First-principles data

* tetragonal MgCdSn$_8$Te$_{10}$ (P4/m): r2SCAN ΔH$_f$ -0.3 eV per atom
* La5Pd2Au (I4/mcm), neutral Pd-on-Au antisite, 32-atom cell, from the pure elements: r2SCAN+SOC (remark: doubtful: it includes the strain energy of another functional's geometry) E$_f$ 0.3 eV